DFT results

PbSnSSe (Pmm2, #25) / DFT (PBE) (remark: without LO-TO splitting) / top zone-centre optical mode: 150 1/cm